Task: estimate the HSE06 on r2SCAN geometries result for an O atom (bonded to 2 Ga and 1 Zn; 3.80 Å from the defect) at an O vacancy (charge +2; the missing O was bonded to 1 Ga and 2 Zn; nearest metals Zn at 2.4 Å, Zn at 2.6 Å, Ga at 2.8 Å, Ga at 3.4 Å and Ga at 3.4 Å) in amorphous oxide with a metal composition of In:Ga:Zn = 1:3:2 (remark: such values missed their lab check; a learned potential made the glass).
Answer: quadrupole coupling C_Q of ¹⁷O 4.04 MHz